oxygen vacancy with incorporated chlorine near the interface between amorphous Al2O3 and the amorphous InGaZnO4 beneath it (at a depth of 0.4 Å in amorphous Al2O3 from interface 2) was studied in HSE06 (remark: one site in one model; includes a wider rearrangement of the stack; an unsure charge correction; a lower structure may be missing; not checked against measurements), where its dissociation energy for release of a free Cl atom, E_F = E_VBM of a-InGaZnO4 equals -1.12 eV, its binding energy of Cl relative to a free Cl atom (positive if bound), Fermi level at midgap of amorphous InGaZnO4 equals 0.19 eV and its dissociation energy for release of a free Cl atom, E_F = E_CBM of a-InGaZnO4 equals 1.51 eV.

oxygen vacancy with incorporated chlorine near the interface between amorphous SiO2 and the amorphous InGaZnO4 beneath it (at a depth of 6.4 Å in amorphous InGaZnO4 from interface 1) was studied in r2SCAN (remark: one site in one model; not checked against measurements), where its binding energy of Cl relative to a free Cl atom (positive if bound), charge state +1 before and after binding equals 3.90 eV.

oxygen vacancy with incorporated chlorine near the interface between amorphous HfO2 and the amorphous In2O3 beneath it (at a depth of 1.3 Å in amorphous In2O3 from interface 1) was studied in HSE06 (remark: one site in one model; a nearby site is lower; a lower state of another sort isn't counted; a lower structure may be missing; not checked against measurements), where its dissociation energy for release of a free Cl atom, E_F = E_VBM of a-In2O3 equals -0.96 eV, its binding energy of Cl relative to a free Cl atom (positive if bound), Fermi level at midgap of amorphous In2O3 equals 0.06 eV and its dissociation energy for release of a free Cl atom, E_F = E_CBM of a-In2O3 equals 1.07 eV.